First-principles data

Within r2SCAN+rVV10, hexafluoroacetylacetone (enol) adsorbed on clean W(110) (1.13 nm² cell) is found to have a closest approach of the molecule's O to any surface W atom of 2.00 angstrom, a closest approach of the molecule's C to any surface W atom of 2.18 angstrom, a closest approach of the molecule's F to any surface W atom of 2.53 angstrom, a max. Δd/d_0 of the molecule's O-C bonds on adsorption of 14 % and a net charge of the adsorbed molecule by Bader charge analysis of -1.67 e.